1. BaTlNaO₃ (#9): r²SCAN volume 16.3 Å³/atom
2. Sr₂P₂O₇ (#2): HSE static dielectric constant 8.6; vs measured: Sr2P2O7 (α, Pnma): static permittivity 7.1 (ceramic, at microwave frequency)
3. BiZnPt (#216): r²SCAN energy of the cheapest swap of two unlike atoms 0.75 eV
4. Bi₃RhMn (#65): r²SCAN elongation of the equilibrium shape 1.25, flatness of the equilibrium shape 4.746, share of the equilibrium shape on its main form of face 71 %, mean surface energy of the equilibrium shape 0.26 J/m², formation energy of a 5 nm particle -0.079 eV per atom, sphericity of the equilibrium shape 0.61
5. orthorhombic SrSnO3 (Pnma): r2SCAN (on a learned potential's structures, which DFT didn't relax again where its forces were small, with any size correction from that potential's own relaxations) migration barrier for interstitial Cu along the easiest path 0.933 eV
6. Zr₂HfC₂ (#70), (100) surface plane: r²SCAN surface energy 1.95 J/m2
7. MgCaP₂Se₆ (#146): HSE06+D3 formation energy -0.87 eV/atom
8. Ca4Ir6O19 (I23): r²SCAN shear modulus 35 GPa, Young's modulus 93 GPa
9. BaAu2SiSe4 (I222): r2SCANh calculated least direct gap 1.94 eV, calculated band gap with spin-orbit coupling 1.61 eV, density 6.52 g/cm³, energy above competing phases 1 meV/atom
10. ordered Mg₀.₂Zn₀.₈Se (#156): r2SCAN+rVV10 formation energy -0.94 eV/atom
11. Bi2Sn2Te5 (P-3m1): HSE calculated least direct gap 0.70 eV
12. gray antimony (Sb): r2SCAN+rVV10 net magnetic moment 0.00 μB/atom